A Ca_Y center in cubic Y2O3 (Ia-3, No. 206) (8a site, CN = 6 (O), d_avg = 2.28 Å) was studied in DD-RSH-CAM, where its Ca–O nearest-neighbour bond length for charge +1 equals 2.30 Å and its calcium displacement from the lattice site in the +1 charge state equals 0.11 Å.